Computed values

Q: What does r²SCAN+rVV10 give for a single Co adatom on Al(111) with Zn in a quarter of its top layer (remark: a lower site may have been missed; the adatom is metastable, as it's lower once it enters or rearranges the surface; functionals disagree on its spin; the added element's arrangement is assumed)?
A: The distance to the nearest Zn atom (at its lowest site) is 2.33 Å, the height above the clean surface's outermost atom (at its lowest site) is 1.40 Å and the magnitude of its Hirshfeld spin moment (at its lowest site) is 1.89 μB.

Task: estimate the HSE06 on r²SCAN geometries result for an In atom (bonded to 5 O; to 6 O without the defect; 2.81 Å from the defect) at an O vacancy (charge +2; the missing O was bonded to 2 In and 2 Zn; nearest metals In at 2.4 Å, Zn at 2.5 Å, Zn at 2.7 Å, In at 2.8 Å and Zn at 2.9 Å) in amorphous In-Zn oxide (In:Zn = 1:2) (remark: such values missed their lab check, which had only other elements; a learned potential made the glass; includes a lasting rearrangement of the glass).
Answer: quadrupole coupling C_Q of ¹¹⁵In 206 MHz

Q: What does PBE0-D3(BJ) on r²SCAN+rVV10 geometries give for the reaction Y-O + HCl → Y-Cl + H-O of one molecule with one Y-O bond in vitreous Y2O3 (at one 2.16 Å bond picked as typical, with the attacked Y bonded to 5 O, and the leaving O to 4 Y at angles of 103°, 116° and 137° to the bond) (remark: a learned potential made the glass)?
A: The theoretical gap of the cell at Γ (before the molecule comes) is 6.05 eV.

Task: estimate the transition-state theory on HSE06-D3(BJ)//r²SCAN+rVV10 with a ωB97M-V cluster correction result for the reaction N-H* + SiBr4 → N-SiBr3* + HBr (first ligand exchange) on β-phase Si3N4(0001) at coverages of 6.0 NH2 nm⁻² and 6.0 NH nm⁻² (1.50 nm² cell) (remark: r2SCAN+rVV10 missed its lab check on barriers).
Answer: log10 of the rate constant of crossing the barrier in s⁻¹ (from the adsorbed state, 300 °C) 9.0 and log10 of the rate constant of crossing the barrier in s⁻¹ (from the adsorbed state, 400 °C) 9.4

Q: What does PBEsol ΔSCF on r²SCAN+rVV10 geometries give for an O atom (in CO; bonded to C) of the adsorbed product of the step Ni(CO)4 → Ni(CO)3* + CO* on bare Ir(111) slab (coverage 0.98 per nm²) (remark: not checked against measurements; the product may have lower forms)?
A: The core-level O 1s binding-energy shift (relative to O bonded to C in gaseous Ni(CO)4, after adding the adsorbate-free surface's work function) is -2.55 eV.

Q: What does B3LYP-D4/C-PCM give for the first transition state in the aqueous cleavage of the Si-H bond of SiH(NH2)2-H (a cluster model of hydrogen-rich nitride or polysilazane) by OH⁻ (3 further explicit waters, etchant at 1 mol/L, associative path; at this point: Si-O forms and H transfer)?
A: The Si-H distance (bond to the leaving group) is 1.488 Å, the magnitude of the imaginary frequency is 176 cm-1, the Si-O distance (forming bond) is 2.255 Å and the angle between the forming bond and the bond to the leaving group is 80 degrees.

Task: estimate the HISS result for a regular N atom (as a self-trapping site) near the interface of SiO2 on Si3N4 (6.2 Å into the amorphous Si3N4 from interface 2, at a site bonded to 3 Si) (remark: one site in one model; shallow levels aren't counted; the carrier is trapped on other atoms nearby).
Answer: stable charge with the Fermi level at the VBM of amorphous Si3N4 1 e and stable charge with the Fermi level at the CBM of amorphous Si3N4 0.00 e

Task: estimate the HISS result for magnesium on the germanium site in α-quartz germanium(IV) oxide [P3_121, No. 152] (net spin 4 μB at charge +2 and 3 μB at charge +1, in a metastable form at charge +2 and +1) (remark: the same atoms are lower as another defect; such values missed their lab check).
Answer: emission width at 0 K (electron capture at charge +2) 0.53 eV

Task: estimate the rev-vdW-DF2 result for the reaction Cu(cod)* → Cu* + cod* on Al/Cu-terminated θ-CuAl2(101) (cod: 1,5-cyclooctadiene) (remark: this method missed its lab check; the saddle has no imaginary mode on a rigid slab; an earlier saddle may be higher).
Answer: activation barrier from the adsorbed reactant 0.11 eV

Task: estimate the r²SCAN+rVV10 result for the band of the C-H stretch of CH3 bonded to N (the highest in wavenumber of 6 such; one mode per cell) at the reacting site after the step Hf(NMe2)4 → Hf(NMe2)3* + NMe2* on bare AlN(10-10) (0.9 nm² cell) (remark: the product may have lower forms).
Answer: harmonic wavenumber 3206 cm-1, anharmonic wavenumber (Morse estimate) 3074 cm-1 and harmonic wavenumber with D in place of H 2365 cm-1

Task: estimate the r²SCAN ΔSCF on r²SCAN+rVV10 geometries result for a surface O atom (bonded to Si, and to Si of the adsorbate; 0.1 Å below the adsorbate-free surface's top heavy atom; one of 2 alike) beside the adsorbed product of the step O-H* + O-SiH2Cl* → (O)2SiH2* + HCl (earlier: SiH2Cl2 binds at O-H and loses Cl as HCl) on Si(100)-(2×1):H,OH with one of each on every dimer and all OH along the same edge of the row (coverage 0.85 per nm²) (remark: its lab check passed, but had no case like this; the surface is metastable, as it has a lower form; the product may have lower forms).
Answer: core-level O 1s binding energy (from the vacuum level of the adsorbate-free surface, calibrated to one measured line) 536.03 eV

Q: What does HISS give for a hydrogen interstitial defect in fluorite calcium difluoride (net spin 1 μB at charge 0 and 0 μB at charge -1) (remark: one charge is never the lowest (negative U))?
A: The mass-weighted displacement ΔQ between the charge states (0/-1) is 2.79 amu^½ Å and the largest displacement of an atom between the charge states (0/-1) is 0.14 Å.

Q: What does r²SCAN on r²SCAN+rVV10 geometries give for a vacuum-separated ZrO2 (100) slab containing 6 cation planes and constructed from the nonpolar orthorhombic structure (space group Pbcn) (indexed on a 5.0 × 5.6 × 5.2 Å cell, with 1 HF taken up on each face per 29 Å² cell) (remark: not checked against measurements; the Pbcn crystal isn't quite a minimum)?
A: The surface energy (mean of both faces, relative to the crystal and free HF at 0 K) is 0.5 J/m² and the energy relative to the bulk monoclinic (P21/c) phase and free HF at 0 K is 285.0 meV per cation.

Q: What does rev-vdW-DF2 give for scission of surface-bound SiCl2OCH(CH3)2 into surface-bound CH3CH(CH3)O and SiCl2 on the Si/Ti termination of Ti5Si3(0001) (remark: this method missed its lab check; the program warned about an electronic state; the barrier may be too low, as DFT didn't follow the whole path)?
A: The activation barrier from the adsorbed reactant is 0.93 eV.

Task: estimate the RPBE at r²SCAN's lattice result for a defect pair of oxygen on the arsenic site and magnesium on the gallium site in cubic gallium monoarsenide (charge 0, Cs symmetry).
Answer: mean distance from O to 2 Ga neighbours (for the defect's O, 64-site cell, one k-point) 2.000 Å and bond length Mg-O (at the defect, 64-site cell, one k-point) 2.009 Å

Task: estimate the HISS + transition-state theory with r²SCAN prefactors result for H interstitial in amorphous In-Ga-Mg-O (In:Ga:Mg = 1:1:1) (154-atom sample no. 1) (remark: a learned potential made the glass; the activation energy is too high, to judge by measurements on In-Ga-Zn oxides; corrected for the glass's own relaxation).
Answer: activation energy of the defect's diffusivity (charge +1, 100 to 400 °C) 1.63 eV and log10 of the diffusivity's Arrhenius prefactor in cm²/s (charge +1, 100 to 400 °C) -0.2